{"compound": "LaLuGa₂O₆", "space_group": "P4/mmm", "method": "SevenNet-0 (machine-learned potential)", "remark": "without LO-TO splitting", "highest zone-center phonon frequency [cm⁻¹]": 754}
{"compound": "TiSi₃O₈", "space_group": "Cmmm", "system": "at the lattice parameters of GeSi₃O₈", "method": "PBEsol", "remark": "without LO-TO splitting", "highest zone-center phonon frequency [cm⁻¹]": 939}
{"compound": "MoSe2", "system": "sheet", "method": "GFN1-xTB (tight binding)", "remark": "without LO-TO splitting", "highest zone-center phonon frequency [cm⁻¹]": 302}
{"compound": "Ca₄ZnO₅", "space_group": "R-3m", "method": "SevenNet-l3i5 (machine-learned potential)", "remark": "without LO-TO splitting", "highest zone-center phonon frequency [cm⁻¹]": 537}
{"compound": "rock-salt TiN", "space_group": "Fm-3m", "system": "+2% uniaxial strain along [001], other dimensions held", "method": "PW91", "remark": "without LO-TO splitting", "highest zone-center phonon frequency [cm⁻¹]": 501}
{"compound": "Si₂GeSb₄", "space_group": "P2₁/m", "method": "PET-MAD-S 1.6 (machine-learned potential)", "remark": "without LO-TO splitting", "highest zone-center phonon frequency [cm⁻¹]": 345}
{"compound": "NiAs-type aluminum monophosphide", "method": "PBE", "remark": "without LO-TO splitting", "highest zone-center phonon frequency [cm⁻¹]": 431}
{"compound": "CoPt2NiV4", "space_group": "Pm", "method": "SevenNet-0 (machine-learned potential)", "remark": "without LO-TO splitting", "highest zone-center phonon frequency [cm⁻¹]": 245}
{"compound": "platinum(IV) selenide", "system": "two-dimensional structure, strained +3% along both in-plane axes", "method": "PET-MAD-S 1.6 (machine-learned potential)", "remark": "without LO-TO splitting", "highest zone-center phonon frequency [cm⁻¹]": 224}
{"compound": "La₄Mn₃NiSi₄", "space_group": "Pmm2", "method": "MACE-MPA-0 (machine-learned potential)", "remark": "without LO-TO splitting", "highest zone-center phonon frequency [cm⁻¹]": 286}
{"compound": "CaNi₂P₂", "space_group": "I4/mmm", "method": "PET-MAD-S 1.6 (machine-learned potential)", "remark": "without LO-TO splitting", "highest zone-center phonon frequency [cm⁻¹]": 338}
{"compound": "lanthanum dihydride", "space_group": "Fm-3m", "system": "at the lattice parameters of LuH₂", "method": "PET-OMat-S (machine-learned potential)", "remark": "without LO-TO splitting", "highest zone-center phonon frequency [cm⁻¹]": 1349}
{"compound": "SnSe", "system": "sheet", "method": "PBE", "remark": "without LO-TO splitting", "highest zone-center phonon frequency [cm⁻¹]": 194}
{"compound": "AgCuAl₂", "space_group": "P3m1", "method": "MACE-MPA-0 (machine-learned potential)", "remark": "without LO-TO splitting", "highest zone-center phonon frequency [cm⁻¹]": 285}
{"compound": "LaAg", "space_group": "Pm-3m", "method": "PET-OMAD-S (machine-learned potential)", "remark": "without LO-TO splitting", "highest zone-center phonon frequency [cm⁻¹]": 99}
{"compound": "RePtSb", "space_group": "F-43m", "method": "SevenNet-0 (machine-learned potential)", "remark": "without LO-TO splitting", "highest zone-center phonon frequency [cm⁻¹]": 159}